Calculated properties

Formula; System; Functional; Remark; Result
aniline adsorbed on bare GaN(10-10); coverage 1.01 per nm², intact; ωB97M-V//r²SCAN+rVV10; not checked against measurements; ΔE_ads (negative means binding) -2.13 eV
atomic Cl adsorbed on a free monolayer of MoS2, with one top S in 16 missing; coverage 0.72 per nm²; rev-vdW-DF2//r²SCAN+rVV10; not checked against measurements; "ΔE_ads (negative means binding) -3.14 eV; adsorption energy relative to ½ Cl2 -1.73 eV"
C2H6 adsorbate on Al3Ta(110), Al-terminated; -; r²SCAN+rVV10//rev-vdW-DF2; the same calculation in rev-vdW-DF2 missed its lab check; "binding energy to the surface (negative if bound) -0.21 eV; ΔE_f [CH4(g)/H2(g) reference] 0.59 eV"
Zn(C2H5)2(ads) on C2H5-precovered Mo(110) with a C2H5 areal density of 3.6 × 10^14 cm⁻²; 1.12 nm² cell; optB88-vdW//rev-vdW-DF2; "the same calculation in rev-vdW-DF2 missed its lab check on clean surfaces; the layer rearranges into a higher form than its reference, and a lower one may exist; an adsorbed state may be short-lived"; binding energy to the surface (negative if bound) -1.26 eV
hexafluorobutadiene adsorbed on hydroxylated monoclinic ZrO2(-111), with 4.5 bridging OH per nm²; coverage 0.75 per nm², intact; r²SCAN+rVV10; not checked against measurements; ΔE_ads (negative means binding) -1.37 eV
HF adsorbed on W(110), with half a layer of O in threefold hollows (2×1); coverage 0.88 per nm², intact; RPBE; not checked against measurements; ΔE_ads (negative means binding) -0.14 eV
CO adsorbed on bare hexagonal La2O3(0001); coverage 0.83 per nm², intact; r²SCAN+rVV10; -; ΔE_ads (negative means binding) -0.31 eV
CH3 adsorbed on Rh(111) precovered with 4.0 CHC per nm²; 1.01 nm² cell; r²SCAN+rVV10//rev-vdW-DF2; "the same calculation in rev-vdW-DF2 missed its lab check on clean surfaces; the surface itself rearranges; the layer rearranges into a lower form than its reference; the slab's lower magnetic state isn't used"; "binding energy to the surface (negative if bound) -1.91 eV; change in adsorption energy relative to the clean surface (positive = weaker binding) 0.23 eV"